| Formula | System | Theory | Remark | Interplanar spacing across the interface between the lower Mo and the Ti [angstrom] | d_min(Mo–Ti) between the lower Mo and the Ti [angstrom] |
|---|---|---|---|---|---|
| bcc Mo(110) / 1 atomic plane of hcp Ti(0001) / bcc Mo(110) junction | layers bottom-up, 15:14:15 surface cells, max. strain 0.9%, close-packed directions parallel | DFT-r2SCAN | an idealized interface; a layer is distorted or partly rebuilt | 2.24 | 2.66 |